Calculated properties

| compound | symmetry | case | method | remark | result |
|---|---|---|---|---|---|
| low quartz (SiO2) | - | complex of a zirconium-for-silicon substitution and a potassium interstitial defect, charge 0, spin 1/2, about C1 symmetry, nucleus: K with 8 O at 2.43 to 3.04 Å, part of the defect, 3.22 Å from the atom with the most spin | HSE06 | this charge is never the stable one | eQV_zz/h for the potassium-39 nucleus -5.06 MHz; η 0.65; site spin magnetisation (Voronoi-cell integration) 0.009 electrons; s contribution to the site's PAW-sphere spin magnetisation 0.001 electrons; l = 1 component of the spin population in the atom's PAW sphere 0.001 electrons; d contribution to the site's PAW-sphere spin magnetisation 0.001 electrons |
| bilayer of H-WSeTe (Se-W-Te from the bottom) in AbA CbC stacking | - | sites lettered from the bottom, anions in capitals | rev-vdW-DF2 | not checked against measurements | valence band edge Ev relative to the vacuum above the top surface -4.286 eV; conduction-band minimum (CBM) measured from the upper-surface vacuum level -3.399 eV |
| beta-Ga2O3 | - | complex of a carbon-for-oxygen substitution and a calcium-for-gallium substitution, charge 0, spin 1/2, on the O site with 3 Ga at a mean 1.91 Å and the Ga site with 6 O at a mean 2.00 Å, about C1 symmetry, nucleus: Ga with 6 O at 1.90 to 2.08 Å, 4.45 Å from the atom with the most spin | r²SCAN on HSE06 geometries | - | e²qQ/h for ⁶⁹Ga -11.0 MHz; site spin magnetisation (Voronoi-cell integration) 0.003 electrons |
| one O2 molecule on H-terminated porous monolayer h-BN (free-standing, triangular pore missing six B and three N, 9 rim atoms with one H each) | - | - | r²SCAN+rVV10 | r2SCAN+rVV10 missed its lab check on the few such cases measured | adsorption energy at the physisorption minimum (negative for binding) -0.147 eV |
| β-Si3N4(0001) surface terminated with 6.0 OH and 6.0 NH per nm² | - | band of the O-H stretch of hydrogen-bonded OH bonded to Si (4 modes per cell) at the reacting site before the step O-H* + Hf(NMe2)4 → O-Hf(NMe2)3* + HNMe2, 1.5 nm² cell | PBEsol | such values missed their lab check in r2SCAN+rVV10 | intensity-weighted ⟨ν̃_harm⟩ 3271 cm⁻¹ |
| TaSi2 | P6222, hexagonal | interstitial hydrogen (H_i) diffusion, at the highest saddle for diffusion along [001], H next to 2 Si and 1 Ta | r²SCAN | - | d_min(H-Si) 1.64 angstrom; d_min(H-Ta) 1.81 angstrom; H offset from the nearest ideal Si position 1.32 angstrom; hydrogen hopping distance 1.06 angstrom |
| reaction Rh(C2H4)2(Cp)* → Rh(C2H4)(Cp)* + C2H4* on Rh(111) precovered with 5.1 O per nm² | - | 1.57 nm² cell | rev-vdW-DF2 | this method missed its lab check on clean surfaces' barriers; any barrier to entering the layer is left out; only an estimate, as no saddle converged | energy of the activated complex relative to the reactant in the gas phase 0.14 eV |
| reaction HI* + O* → OH* + I* on Al-terminated D023-ZrAl3(110) | - | - | r²SCAN+rVV10//rev-vdW-DF2 | not checked against measurements | reaction energy relative to isolated adsorbed species, without coadsorbate interactions -1.60 eV |
| Si | - | complex of substitutional carbon and substitutional platinum, in its lowest form at each charge | DD-r²SCAN | - | algebraically smallest eigenvalue of Pij, the elastic dipole tensor, in the 0 charge state (positive if the crystal expands) -23.3 eV; second-largest principal component of the elastic dipole tensor for charge state 0 (positive if the defect expands the lattice) -23.3 eV; maximum eigenvalue of the elastic dipole tensor Pij for q = 0 (positive = expansive) -4.7 eV |
| In-Ga-Zn oxide (amorphous, 1:1:4 metal atomic ratio) | - | Zn atom (bonded to 4 O and 1 H; to 4 O without the defect; 1.79 Å from the defect) at an O vacancy with one H 4.2 Å away (charge -1; as H on metal; the missing O was bonded to 1 In and 3 Zn; the metals nearest to the vacant site are Ga at 1.5 Å, In at 1.8 Å, Zn at 2.5 Å, Zn at 2.6 Å and Zn at 3.3 Å) | LAK on r²SCAN geometries | such values missed their lab check; a learned potential made the glass; metals trap two of the electrons, and in HSE06 such forms are almost never as stable as charge +1 | ⁶⁷Zn quadrupole coupling C_Q (eQV_zz/h) 13.7 MHz |
| reaction Ni(iPr-dad)2* → Ni(CH3CH(CH3)NCHCHNC(CH3)CH3)(iPr-dad)* + H* on Al/Ni-terminated NiAl(110) precovered with 21.9 Ni per nm² | - | 1.64 nm² cell, iPr-dad: 1,4-diisopropyl-1,4-diazabutadiene | harmonic transition-state theory on optB88-vdW//rev-vdW-DF2 | the same calculation in rev-vdW-DF2 missed its lab check on clean surfaces' barriers; may be too fast, as any rise to the separated fragments isn't counted | decadic logarithm of the forward rate coefficient in s⁻¹ at 200 °C 6.8; decadic logarithm of the forward rate coefficient in s⁻¹ at 300 °C 8.0; decadic logarithm of the forward rate coefficient in s⁻¹ at 400 °C 8.8; log10 of the reaction probability per gas-surface collision at 300 °C 0.0 |
| cubic Sc2O3 | Ia-3 | Zr on Sc's site, on the Sc site with 6 O neighbours at a mean 2.12 Å, net spin 1 μB at charge 0 and 0 μB at charge -1 | HISS + one-dimensional multiphonon theory with HSE06 coupling | one charge is never the lowest (negative U); such values missed their lab check badly, and real capture can be far faster | σn(T = 300 K) for direct multiphonon capture of an electron at a defect of charge 0 1e-15 cm² |